formula & system & functional & remark & Arrhenius activation energy of the surface reaction starting from the adsorbed state at 250 °C [eV] & log10 of the rate constant from the adsorbed state in s⁻¹ at 250 °C & log10 of the backward rate constant (s⁻¹) at 250 °C & log10 of the reaction probability per impingement at T = 250 °C \\
\hline
rutile SnO$_2$(110) with 4.7 nm⁻² terminal OH and 4.7 nm⁻² bridging OH & reaction O-H* + HfCl4 → O-HfCl3* + HCl at a full inhibitor layer of (dimethylamino)trimethylsilane (bound by SiMe3(NMe2) + H* → SiC3H9* + C2H7N; 2.3 per nm²), less one molecule per cell,, surface cell area 1.29 nm², p = 10 Pa & transition-state theory on rev-vdW-DF2//r2SCAN+rVV10 & not checked against measurements; an unconfirmed saddle; sensitive to the slab's thickness; with estimated vibrations & 0.76 & 5.8 & 10.6 & 0.0 \\